CdK₂O₂ [Pbcn], (010)-oriented surface, 9.2 Å film; r²SCAN+D3(BJ)-ATM; electron affinity 1.85 eV
GeSeSnTe [R3m], (112̄0)-oriented surface, 8.4 Å film; r²SCAN; electron affinity 4.00 eV